compound & space group & system & theory & remark & result \\
\hline
MnNi$_2$Al$_4$ & R$\bar{3}$m, no. 166 & - & DFT (r2SCAN) & - & nearest-neighbour Ni–Al distance 2.41 Å; nearest-neighbour Mn–Al distance 2.57 Å \\
Bi$_2$Mg$_4$O$_9$ & P$\bar{3}$c1, no. 165 & 300 K & DFT (r2SCAN) & - & cutoff frequency for 50% of the phonon heat transport 61 cm-1; cutoff frequency for 90% of the phonon heat transport 103 cm-1 \\
lithia & P4$_2$/mnm, no. 136 & - & DFT (r2SCAN) & - & vibrational contribution to the free energy at 50 K 80 meV atom⁻¹; vibrational contribution to the free energy at 100 K 79 meV atom⁻¹; vibrational contribution to the free energy at 200 K 75 meV atom⁻¹; vibrational contribution to the free energy at 298 K 64 meV atom⁻¹; vibrational contribution to the free energy at 600 K -2 meV atom⁻¹; vibrational contribution to the free energy at 1000 K -144 meV atom⁻¹ \\
Na5MnO4 & Pmn21 & at 300 K & r2SCAN+U & - & cutoff frequency for 50% of the phonon heat transport 48 cm-1; cutoff frequency for 90% of the phonon heat transport 191 cm-1 \\
HgAl$_2$Se$_4$ & Fd$\bar{3}$m, no. 227 & holes & r2SCAN + spin-orbit coupling & The undoped crystal's own electrons and holes change the coefficient by 10 μV/K or more up to 10¹⁸ per cm³ at 900 K, and the second set's often at heavier doping and lower temperature too. Those values hang on the gap, and on giving electrons and holes the same relaxation time. r2SCAN usually makes a gap too narrow. HSE06 gives these bands a gap of 1.27 eV & Seebeck coefficient at 300 K and a carrier concentration of 1e+18 cm⁻³ 588 μV/K; Seebeck coefficient at 300 K and a carrier concentration of 1e+19 cm⁻³ 392 μV/K; Seebeck coefficient at 300 K and a carrier concentration of 1e+20 cm⁻³ 214 μV/K; Seebeck coefficient at 300 K and a carrier concentration of 1e+21 cm⁻³ 75 μV/K \\
Ba$_4$LaRu$_3$O$_{12}$ & C2/m, no. 12 & - & DFT (r2SCAN) & - & nearest-neighbour Ru–O distance 1.91 Å; nearest-neighbour La–O distance 2.34 Å; nearest-neighbour Ba–O distance 2.70 Å \\
AgGaSnS$_4$ & I$\bar{4}$, no. 82 & - & r2SCAN+rVV10 and r2SCAN & signs depend on the cell's orientation & piezo coefficient d14 -10.2 pC/N; piezo coefficient d15 -1.3 pC/N; piezo coefficient d31 1.8 pC/N; piezo coefficient d36 -12.9 pC/N \\
lithium yttrium tungstate & P2/c, no. 13 & - & DFT (r2SCAN) & - & constant-volume specific heat capacity at 298 K 0.374 J/g·K \\
Pb$_2$CoTeO$_6$ & P$\bar{1}$, no. 2 & - & r2SCAN+U & has imaginary modes; without LO-TO splitting & highest phonon wavenumber at q = 0 (without LO–TO splitting) 703 cm-1 \\
Y$_3$ScO$_6$ & Cmc2$_1$, no. 36 & - & DFT (r2SCAN) & - & maximum longitudinal piezoelectric coefficient e$_{33}$* 0.33 C/m²; longitudinal piezoelectric d constant maximised over direction 3.0 pC/N; maximum shear piezoelectric coefficient d 6.7 pC/N; magnitude of the piezoelectric charge constant under hydrostatic pressure 0.6 pC/N; longitudinal g$_{max}$ 21.5 mV m/N; maximum k_t² 0.3 % \\
BaYGe$_4$N$_7$ & P6$_3$mc, no. 186 & - & DFT (r2SCAN) & without LO-TO splitting & highest phonon wavenumber at q = 0 (without LO–TO splitting) 857 cm-1 \\
delta-alumina trihydrate & - & holes & r2SCAN + spin-orbit coupling & The holes are so heavy that they may hop rather than move in bands, which the calculation assumes & Seebeck coefficient at 600 K and a carrier concentration of 1e+18 cm⁻³ 886 μV/K; Seebeck coefficient at 600 K and a carrier concentration of 1e+19 cm⁻³ 688 μV/K; Seebeck coefficient at 600 K and a carrier concentration of 1e+20 cm⁻³ 490 μV/K; Seebeck coefficient at 600 K and a carrier concentration of 1e+21 cm⁻³ 292 μV/K \\
α-NaCuPO$_4$ & - & - & DFT (r2SCAN) & - & mean vibrational wavenumber of the Na sublattice 174 cm-1; mean vibrational wavenumber of the Cu sublattice 202 cm-1; mean vibrational wavenumber of the P sublattice 629 cm-1; mean vibrational wavenumber of the O sublattice 503 cm-1 \\
SrSc$_4$Si$_5$O$_{17}$ & P2$_1$/m, no. 11 & - & DFT (r2SCAN) & - & rms atomic displacement of strontium per Cartesian direction at 0 K 0.042 Å; rms atomic displacement of scandium per Cartesian direction at 0 K 0.040 Å; rms atomic displacement of silicon per Cartesian direction at 0 K 0.040 Å; rms atomic displacement of oxygen per Cartesian direction at 0 K 0.057 Å \\
Sc$_2$GeO$_5$ & C2/c, no. 15 & n-type carriers & r2SCAN + spin-orbit coupling & - & Seebeck coefficient at 600 K and a carrier concentration of 1e+18 cm⁻³ -709 μV/K; Seebeck coefficient at 600 K and a carrier concentration of 1e+19 cm⁻³ -512 μV/K; Seebeck coefficient at 600 K and a carrier concentration of 1e+20 cm⁻³ -319 μV/K; Seebeck coefficient at 600 K and a carrier concentration of 1e+21 cm⁻³ -150 μV/K \\
Ba3Er2Cu2PtO10 & C2/m & at 300 K & DFT (r2SCAN) & - & cubic force at classical thermal amplitudes (% of harmonic) 16; four-phonon percentage of the total scattering rate of heat-carrying phonons 6; percentage of lattice thermal conductivity from wave-like tunnelling 8 \\
CaB6 & Pm-3m & electrons & HSE06 + spin-orbit coupling & - & largest ratio of power factor to scattering time at 300 K 7.1 ×10¹⁰ W/(m K² s); largest ratio of power factor to scattering time at 600 K 19 ×10¹⁰ W/(m K² s); largest ratio of power factor to scattering time at 900 K 35 ×10¹⁰ W/(m K² s) \\
Pt$_3$Ge & I4/mcm, no. 140 & holes & r2SCAN + spin-orbit coupling & The undoped crystal's own electrons and holes change the coefficient by 10 μV/K or more up to 10²¹ per cm³ at 300 K, up to 10²¹ at 600 K and up to 10²¹ at 900 K, and the second set's often at heavier doping and lower temperature too. Those values hang on the overlap, and on giving electrons and holes the same relaxation time. HSE06 gives these bands no gap & Seebeck coefficient at 900 K and a carrier concentration of 1e+18 cm⁻³ 18 μV/K; Seebeck coefficient at 900 K and a carrier concentration of 1e+19 cm⁻³ 19 μV/K; Seebeck coefficient at 900 K and a carrier concentration of 1e+20 cm⁻³ 24 μV/K; Seebeck coefficient at 900 K and a carrier concentration of 1e+21 cm⁻³ 59 μV/K \\
SrCaLaBiO$_6$ & Pc, no. 7 & n-type carriers & HSE06 + spin-orbit coupling & - & Seebeck coefficient at 600 K and a carrier concentration of 1e+18 cm⁻³ -586 μV/K; Seebeck coefficient at 600 K and a carrier concentration of 1e+19 cm⁻³ -391 μV/K; Seebeck coefficient at 600 K and a carrier concentration of 1e+20 cm⁻³ -213 μV/K; Seebeck coefficient at 600 K and a carrier concentration of 1e+21 cm⁻³ -96 μV/K \\
Ru$_2$SbAs$_3$ & Pm, no. 6 & - & DFT (r2SCAN) & - & largest linear electro-optic coefficient 1.35 pm/V; maximum electro-optic figure of merit n³r 127 pm/V; maximum electro-optic figure of merit n³r/ε (ε along the field) 4.05 pm/V \\
KAgSe & P4/nmm & - & r2SCAN+rVV10 & without LO-TO splitting & highest phonon wavenumber at q = 0 (without LO–TO splitting) 154 cm-1 \\
SrCaFe$_2$As$_2$F$_2$ & P4mm, no. 99 & - & r2SCAN and PBEsol+U & - & maximum polar-mode LO frequency ω$_{LO}$ 398 cm-1 \\
SrIn2Se4 & Cccm & - & r2SCAN and r2SCAN+rVV10 & - & maximum polar-mode LO frequency ω$_{LO}$ 242 cm-1 \\
zinc carbonate & Pnma, no. 62 & 300 K & DFT (r2SCAN) & - & frequency at which the normalised accumulated lattice thermal conductivity for 100 nm crystallites reaches 50% 81 cm-1; frequency at which the normalised accumulated lattice thermal conductivity for 100 nm crystallites reaches 90% 224 cm-1 \\
CaZn$_7$O$_8$ & P3m1, no. 156 & holes & r2SCAN + spin-orbit coupling & - & Seebeck coefficient at 300 K and a carrier concentration of 1e+18 cm⁻³ 672 μV/K; Seebeck coefficient at 300 K and a carrier concentration of 1e+19 cm⁻³ 474 μV/K; Seebeck coefficient at 300 K and a carrier concentration of 1e+20 cm⁻³ 286 μV/K; Seebeck coefficient at 300 K and a carrier concentration of 1e+21 cm⁻³ 126 μV/K \\
magnesium tetraphosphide & P2$_1$/c, no. 14 & n-type carriers & HSE06 + spin-orbit coupling & - & Seebeck coefficient at 600 K and a carrier concentration of 1e+18 cm⁻³ -566 μV/K; Seebeck coefficient at 600 K and a carrier concentration of 1e+19 cm⁻³ -369 μV/K; Seebeck coefficient at 600 K and a carrier concentration of 1e+20 cm⁻³ -183 μV/K; Seebeck coefficient at 600 K and a carrier concentration of 1e+21 cm⁻³ -45 μV/K \\
iridium tetrafluoride & Fdd2, no. 43 & - & r2SCAN and HSE06 & - & largest squared electromechanical coupling factor for thickness-shear vibration 3.3 %; maximum clamped-film piezoelectric constant e$_{31}$,f 0.12 C/m²; maximum energy harvesting figure of merit 0.4 GPa \\
aluminum orthovanadate & Cmcm, no. 63 & n-type carriers & HSE06 + spin-orbit coupling & - & largest ratio of power factor to scattering time at 300 K 28 ×10¹⁰ W/(m K² s); largest ratio of power factor to scattering time at 600 K 38 ×10¹⁰ W/(m K² s); largest ratio of power factor to scattering time at 900 K 35 ×10¹⁰ W/(m K² s) \\
Ge$_2$As$_2$Te$_5$ & P$\bar{3}$m1, no. 164 & - & r2SCAN+rVV10 & - & B$_0$ 37 GPa \\
La3CuO6 & Cmc21 & - & r2SCAN and HSE06 & signs depend on the cell's orientation & e$_{15}$ component of the piezoelectric stress tensor 0.06 C/m²; e$_{24}$ component of the piezoelectric stress tensor 0.04 C/m²; e$_{31}$ component of the piezoelectric stress tensor -0.25 C/m²; e$_{32}$ component of the piezoelectric stress tensor -0.43 C/m²; e$_{33}$ component of the piezoelectric stress tensor -0.13 C/m² \\
rock-salt HfN & Fm-3m & - & DFT (r2SCAN) & without LO-TO splitting & highest phonon wavenumber at q = 0 (without LO–TO splitting) 492 cm-1 \\
tetragonal lutetium pyrogermanate & - & 600 K & DFT (r2SCAN) & - & cubic force at classical thermal amplitudes (% of harmonic) 20; four-phonon percentage of the total scattering rate of heat-carrying phonons 12; percentage of lattice thermal conductivity from wave-like tunnelling 25 \\